Simulation summary

HfO2 (hafnium oxide) (#29), La atom occupying a Hf lattice site; r2SCAN with HSE06 band edges + a polaron self-interaction correction (remark: a charge may not be stable; such peaks were too low in GaN; this method missed its lab check on levels); emission peak if radiative (electron capture at charge 0) 4.06 eV
low-density a-InGaZnO4 (ρ = 5.24 g/cm³), 24 In atoms, sample 8, generated by quenching, no defect introduced; HSE06 on r2SCAN geometries (remark: such values missed their lab check, which had only other elements; a learned potential made the glass); mean size of the quadrupole coupling C_Q of ¹¹⁵In (over all) 228 MHz; mean size of the quadrupole coupling C_Q of ¹¹⁵In (over the 15 bonded to 5 O) 230 MHz; mean size of the quadrupole coupling C_Q of ¹¹⁵In (over the 7 bonded to 6 O) 219 MHz
the gas-phase reaction BiMe2I → BiMe2 + I; r2SCAN-D4//PBE0-D3(BJ) (remark: not checked against measurements); bond dissociation enthalpy at 298 K 220.1 kJ/mol
amorphous 5:1:3 indium-gallium-zinc oxide, In atom (bonded to 6 O; 3.65 Å from the defect) at interstitial H (charge +1; as a hydroxyl; nearest metals Zn at 2.4 Å, In at 2.7 Å, Ga at 2.8 Å, In at 2.8 Å and Zn at 3.0 Å); DFT (r2SCAN) (remark: such values missed their lab check, which had only other elements; a learned potential made the glass); quadrupole coupling C_Q of ¹¹⁵In -166 MHz; field-gradient asymmetry η 0.79